DFT results

Calculations on monoclinic HNaO$_4$S (P2$_1$/c, no. 14) with r2SCAN meta-GGA yield a maximum phonon frequency of 3235 cm^-1, a highest Γ-point LO phonon wavenumber of 3235 cm^-1, a ⟨ω$_{ph}$⟩ of 646 cm^-1, a first-moment Debye temperature of 1240 K, a widest gap in the phonon density of states of 1765 cm^-1 and a ZPE of 120.2 meV per atom. Calculations on N 1s core electrons in theta-NTa with HSE06 hybrid DFT (remark: The crystal has few states at the Fermi level, so the lifted electron may raise that level in the supercell, and the energy with it. In r2SCAN such crystals' lines lay up to 0.8 eV above those with the electron taken out) yield a core-level binding energy referenced to the Fermi level of 397.82 eV.